We ran DFT-PBEsol on indium on the germanium site in monoclinic GeSi2N4 (P21/m) (1 in 4) and found that its a is 7.798 Å, its b lattice parameter is 2.992 Å, its unit cell dimension c is 7.918 Å, its ⟨d⟩ from the doped site to its 4 NNs is 2.021 Å and its relative change in mean atomic volume is 3.582 %. We ran DFT-PBE on phosphorus on the silicon site (site 4 of 4) in monoclinic SnGe7Si4 (Cm) (12.5% P) and found that its a is 14.98 Å, its b lattice parameter is 4.101 Å, its unit cell dimension c is 9.579 Å, its ⟨d⟩ from the doped site to its 4 NNs is 2.450 Å and its relative change in mean atomic volume is 0.067 %. When Al substituting for Si (site 1 of 2) in HfSiC2 (P3m1) (1 in 8) is calculated with DFT (r2SCAN), the a is 3.338 Å, the unit cell dimension c is 10.95 Å, the ⟨d⟩ from the doped site to its 4 NNs is 2.057 Å and the relative change in mean atomic volume is 0.886 %. When silver on the cadmium site in tetragonal CdZnTe2 (P-4m2) (12.5% Ag) is calculated with DFT (LDA), the a is 4.338 Å, the unit cell dimension c is 6.305 Å, the ⟨d⟩ from the doped site to its 4 NNs is 2.688 Å and the relative change in mean atomic volume is -1.107 %. When a two-dimensional (2D) nanosheet of AgBiCl4 is calculated with DFT-PBEsol, the a is 3.974 Å, the mean nearest-neighbour distance is 2.691 Å, the thickness t measured between outermost atomic centres is 3.215 Å and the avg. distance from Ag to its 6 NNs is 2.769 Å. We ran DFT-PBE on orthorhombic HfZrO4 (Cmmm) and found that its a is 6.903 Å, its b lattice parameter is 6.920 Å, its unit cell dimension c is 3.248 Å, its crystal density is 7.144 g/cm³, its mean nearest-neighbour distance is 2.108 Å and its shortest interatomic distance d_min is 2.108 Å. When iodine on the tellurium site (site 1 of 3) in a sheet of Sb4S3Te3 (1 in 6) is calculated with DFT-PBEsol, the a is 4.009 Å, the b lattice parameter is 7.209 Å, the thickness t measured between outermost atomic centres is 7.317 Å, the ⟨d⟩ from the doped site to its 6 NNs is 3.222 Å and the relative change in area per atom is 2.525 %. When P substituting for Se (site 5 of 5) in Mo4S3Se5 (P3m1) (20% P) is calculated with r2SCAN+D3(BJ), the a is 3.250 Å, the unit cell dimension c is 24.89 Å, the ⟨d⟩ from the doped site to its 3 NNs is 2.408 Å and the relative change in mean atomic volume is -2.435 %. When orthorhombic ScAlTa2O8 (Imm2) is calculated with DFT-PBEsol, the a is 6.597 Å, the b lattice parameter is 6.622 Å and the unit cell dimension c is 6.095 Å. We ran DFT (r2SCAN) on monoclinic MgB2Si2 (P21/c) and found that its a is 3.398 Å, its b lattice parameter is 7.147 Å and its unit cell dimension c is 6.601 Å. When antimony on the silicon site in CrB-type CaSi (Cmcm) (25% Sb) is calculated with DFT-PBEsol, the a is 4.538 Å, the b lattice parameter is 10.91 Å, the unit cell dimension c is 3.951 Å, the ⟨d⟩ from the doped site to its 2 NNs is 2.776 Å and the relative change in mean atomic volume is 5.948 %. When orthorhombic Hg4SeTe3 (Fmm2) is calculated with DFT-PBEsol, the a is 9.096 Å, the b lattice parameter is 9.098 Å, the unit cell dimension c is 12.82 Å, the crystal density is 7.917 g/cm³, the mean nearest-neighbour distance is 2.733 Å and the avg. distance from Se to its 4 NNs is 2.685 Å. When orthorhombic WMo3Te8 (Pmm2) is calculated with rev-vdW-DF2, the a is 3.535 Å, the b lattice parameter is 14.07 Å, the unit cell dimension c is 6.124 Å, the crystal density is 8.136 g/cm³, the mean nearest-neighbour distance is 2.732 Å and the avg. distance from Te to its 3 NNs is 2.733 Å. We ran DFT (r2SCAN) on Ni substituting for Al in VMn2Al (Fm-3m) (25% Ni) (remark: doubtful) and found that its a is 6.025 Å, its ⟨d⟩ from the doped site to its 8 NNs is 2.573 Å and its relative change in mean atomic volume is -1.659 %. When germanium on the antimony site in orthorhombic In2AlP2Sb (Imm2) (1 in 5) is calculated with DFT-PBEsol, the a is 4.084 Å, the b lattice parameter is 4.225 Å, the unit cell dimension c is 18.10 Å, the ⟨d⟩ from the doped site to its 4 NNs is 2.531 Å and the relative change in mean atomic volume is -1.523 %. When arsenic on the tin site (site 1 of 2) in orthorhombic Pd3Ag2CuSn2 (Pmm2) (12.5% As) is calculated with DFT (r2SCAN), the a is 4.657 Å, the b lattice parameter is 5.766 Å, the unit cell dimension c is 4.889 Å, the ⟨d⟩ from the doped site to its 12 NNs is 2.836 Å and the relative change in mean atomic volume is -0.579 %.